MgO (Fm-3m), vacancy of Mg, charge -1, spin 1/2, about C4v symmetry, nucleus: Mg with 6 O at 2.01 to 2.22 Å, 2.22 Å from the atom with the most spin; HSE (remark: HSE06, which gave the structure, may spread the hole too far; the isotropic part lacks core polarization); smallest-magnitude principal value of the ²⁵Mg hyperfine tensor: 3.79 MHz; ²⁵Mg principal hyperfine coupling constant of intermediate magnitude: 6.34 MHz; largest-magnitude ²⁵Mg A-tensor eigenvalue: 6.34 MHz